Computed values

Formula	System	Method	Remark	(+1/0) charge transition level above the a-Al2O3 VBM [eV]
Si replacing Al near the interface of an amorphous Al2O3 layer on amorphous SiO2	0.1 Å into the amorphous Al2O3 from interface 2, at a site bonded to 4 O	r²SCAN	one site in one model; one charge is only metastable; the glass itself may hold the carrier; the same calculation in HSE06 missed its lab check	4.66